Calculated properties

GGA-PBE run on ScAl3N4 (space group Pmm2), neutral N vacancy (next to 2 Al and 2 Sc), 32-atom cell finished: total magnetic moment per cell = 0.999 Bohr magnetons, maximum atom-resolved spin moment = 0.148 Bohr magnetons
GGA-PBEsol run on GaAl2P2As (space group P3m1, trigonal), neutral P-on-As antisite, calculated in a cell of 24 atoms finished: calculated largest energy gap near the Fermi level = 1.300 eV, calculated HOMO-LUMO energy gap ΔE_HL = 1.300 eV